First-principles data

rev-vdW-DF2 predicts that an ordered monolayer of the phosphonic acid C10H6F17O3P (R-PO(OH)2 → RPO3H* + H*, R = 1H,1H,2H,2H-perfluorodecyl, H* on a surface anion) on adsorbate-free wurtzite-structure ZnO(10-10) (coverage 2.98 molecules nm⁻², 1 per surface cell) (remark: this kind of calculation missed its lab check; such changes were mostly too negative) has a work function shift ΔΦ on coating (vacuum-level step, excluding band bending) of 1.15 eV.
optB88-vdW on rev-vdW-DF2 geometries predicts that an ordered monolayer of the thiol C8H18S (R-SH → RS* + ½ H2, R = octyl) on bare Al(111) (4.15 molecules per nm², 2 per cell) (remark: this kind of calculation missed its lab check; such changes were mostly too negative; noisy by about 0.05 eV; a thicker slab binds a little more weakly) has a coating-induced work function change of -0.84 eV.
r2SCAN+rVV10 on rev-vdW-DF2 geometries gives an ordered monolayer of the phosphonic acid C10H6F17O3P (R-PO(OH)2 → RPO3H* + H*, R = 1H,1H,2H,2H-perfluorodecyl, H* on a surface anion) on clean β-Ga2O3 (010) surface (coverage 2.91 molecules nm⁻², 2 per surface cell) (remark: this kind of calculation missed its lab check; such changes were mostly too negative; protons moved, so the layer isn't quite the equation's product; includes a rearrangement of the surface) a work function shift ΔΦ on coating (vacuum-level step, excluding band bending) of 0.69 eV.
r2SCAN+rVV10 on rev-vdW-DF2 geometries gives an ordered monolayer of the carboxylic acid C5H10O2 (R-COOH → RCOO* + ½ H2, R = butyl) on clean β-Mo2N (001) surface (coverage 5.54 molecules nm⁻², 1 per surface cell) (remark: this kind of calculation missed its lab check; r2SCAN+rVV10's magnetism here may be an artefact; such changes were mostly too negative) a coating-induced work function change of -0.91 eV.
rev-vdW-DF2 predicts that an ordered monolayer of the phosphonic acid C12H27O3P (R-PO(OH)2 → RPO3H* + H*, R = dodecyl, H* on a surface anion) on clean AlN(10-10) surface (coverage 3.24 molecules nm⁻², 1 per surface cell) (remark: this kind of calculation missed its lab check; such changes were mostly too negative; protons moved, so the layer isn't quite the equation's product) has a work function shift ΔΦ on coating (vacuum-level step, excluding band bending) of 0.61 eV.
r2SCAN+rVV10 on rev-vdW-DF2 geometries gives an ordered monolayer of the phosphonic acid C6H6F9O3P (R-PO(OH)2 → RPO3H* + ½ H2, R = 1H,1H,2H,2H-perfluorohexyl) on clean RuAl(110) surface (coverage 3.19 molecules nm⁻², 2 per surface cell) (remark: this kind of calculation missed its lab check; r2SCAN+rVV10's magnetism here may be an artefact; such changes were mostly too negative) a coating-induced work function change of -0.21 eV.
r2SCAN+rVV10 on rev-vdW-DF2 geometries predicts that an ordered monolayer of the phosphonic acid C10H6F17O3P (R-PO(OH)2 → RPO3H* + H*, R = 1H,1H,2H,2H-perfluorodecyl, H* on a surface anion) on bare monoclinic ZrO2(001) substrate (coverage 2.48 molecules nm⁻², 2 per surface cell) (remark: this kind of calculation missed its lab check; such changes were mostly too negative; the surface may rebuild to a lower form; protons moved, so the layer isn't quite the equation's product; includes a rearrangement of the surface) has a work function shift ΔΦ on coating (vacuum-level step, excluding band bending) of -0.31 eV.
rev-vdW-DF2 gives an ordered monolayer of the carboxylic acid C9H18O2 (R-COOH → RCOO* + ½ H2, R = octyl) on unpassivated θ-TaN(0001), Ta-terminated (coverage 4.48 molecules nm⁻², 1 per surface cell) (remark: this kind of calculation missed its lab check; such changes were mostly too negative; a carboxylate has bent over, and binds through its carbon too) a coating-induced work function change of -2.36 eV.